[r²SCAN] tetragonal Sc₃PdCu in P4/nmm: atomic volume = 19.0 A^3/atom